When Ag2ZnBr4 in I-4 is calculated with HISS+SOC, the C13 is 7.90 GPa, the C33 is 12.32 GPa, the C44 is 6.15 GPa, the polycrystalline Poisson's ratio ν (Hill average) is 0.298, the aggregate compressional wave velocity VP is 1.979 km/s and the transverse acoustic velocity vT in polycrystalline form is 1.062 km/s. We ran SCAN on ordered In0.75Al0.25P0.75Sb0.25 in Pmm2 (in the unit cell of In3AlAs3Sb) and found that its calculated bandgap is 0.4 eV.